DFT results

Formula, Space group, System, Functional, Remark, Result
Co1 Cu1 Fe1 Ni1, "Pmm2, no. 25", 1/1 superlattice, PET-OMat-S (machine-learned potential), -, VRH shear modulus G 67.57 GPa; Young's modulus (Voigt–Reuss–Hill average) 178.3 GPa; Poisson's ratio (Voigt–Reuss–Hill average) 0.319; longitudinal wave velocity of the polycrystalline aggregate 5.400 km/s; vt (polycrystal) 2.781 km/s; θD from the mean sound velocity 413.6 K
Al2 Co2 Ti1, "R3m, no. 160", -, r2SCAN meta-GGA, doubtful: it includes the strain energy of another functional's geometry, ΔHf -0.10 eV atom⁻¹